Calculated properties

When CaSiF6 (tetragonal) is measured, the formation enthalpy is -2824 kJ/mol (298.15 K). HSE06 predicts that calcium fluosilicate [Fm-3m] has a formation energy per atom of -3.7 eV atom⁻¹.
LDA gives RbNbO3 [R3m] a formation energy per atom of -2.9 eV atom⁻¹.
HSE06 gives AsRhS [P2$_{1}$3] a formation energy per atom of -0.9 eV atom⁻¹.
r²SCAN gives Hf3VAl2C2 [P3m1] a formation energy per atom of -0.7 eV atom⁻¹.
r2SCAN+D3(BJ) gives CaN$_{2}$O$_{4}$Ta$_{2}$Zn [I-42m] a formation energy per atom of -2.1 eV atom⁻¹.
PBEsol+SOC predicts that MgSe$_{4}$Sn$_{3}$ [Cmmm] (remark: doubtful: it includes the strain energy of another functional's geometry) has a formation energy per atom of -0.6 eV atom⁻¹.
LDA predicts that SSe$_{2}$Sn$_{2}$Zn [P3m1] (remark: doubtful: it includes the strain energy of another functional's geometry) has a formation energy per atom of -0.4 eV atom⁻¹.
HSE06 predicts that double perovskite Ba$_{2}$O$_{6}$SbY [Fm-3m] has a formation energy per atom of -2.8 eV atom⁻¹.
r²SCAN predicts that S$_{4}$SnSr$_{2}$ [P2$_{1}$/m] has a formation energy per atom of -1.6 eV atom⁻¹.
SCAN+rVV10 predicts that NbRu$_{3}$Ta [Cmcm] has a formation energy per atom of -0.3 eV atom⁻¹.
PBEsol predicts that Ag$_{2}$Br$_{6}$Ru [Fm-3m] (remark: not the ground state) has a formation energy per atom of -0.2 eV atom⁻¹.
r2SCAN+D3(BJ) predicts that Y2GeMoO8 [I-4] has a formation energy per atom of -2.9 eV atom⁻¹.
r²SCAN predicts that GeMg$_{2}$Te$_{4}$ [I-42m] has a formation energy per atom of -0.6 eV atom⁻¹.
r²SCAN gives Ag$_{3}$NaSe$_{4}$Zr [P-43m] a formation energy per atom of -0.8 eV atom⁻¹.
r²SCAN predicts that Al$_{3}$IrTi$_{2}$ [R-3m] has a formation energy per atom of -0.7 eV atom⁻¹.
PBEsol predicts that CoCuSn$_{4}$ [P4/mmm] has a formation energy per atom of -0.1 eV atom⁻¹.